Computed values

- TiPtHg [P4/nmm, no. 129], using the TiPtAu cell parameters: PBEsol (remark: without LO-TO splitting) highest zone-center phonon frequency 299 cm-1
- chalcopyrite zinc tin arsenide, -1% (001) biaxial strain: optPBE-vdW (remark: without LO-TO splitting) highest zone-center phonon frequency 227 cm-1
- GaAl2BP4 [P3m1, no. 156]: GFN1-xTB (tight binding) (remark: without LO-TO splitting) highest zone-center phonon frequency 624 cm-1
- SiBiS3 [P-31m, no. 162]: LDA (remark: without LO-TO splitting) highest zone-center phonon frequency 583 cm-1